First-principles data

| Formula | Case | Theory | Remark | Result |
|---|---|---|---|---|
| AlN(101̄0) slab with 9.7 HF per nm² adsorbed on its originally bare surface | removal of one surface atom as NH3(g), 0.93 nm² cell | rev-vdW-DF2//r2SCAN+rVV10 | not checked against measurements; a rebuilt layer, which a real surface needn't reach; an upper bound | removal energy at the easiest site found, with any ligands taken from the surface 1.48 eV |
| CH₃NH₂ adsorbate on the Co/Si-terminated CoSi(100) facet | - | optB88-vdW//rev-vdW-DF2 | the same calculation in rev-vdW-DF2 missed its lab check on binding energies | harmonic Gibbs free energy of adsorption at 10 Pa and 200 °C -0.16 eV; harmonic Gibbs free energy of adsorption at 10 Pa and 300 °C 0.08 eV; harmonic Gibbs free energy of adsorption at 10 Pa and 400 °C 0.33 eV |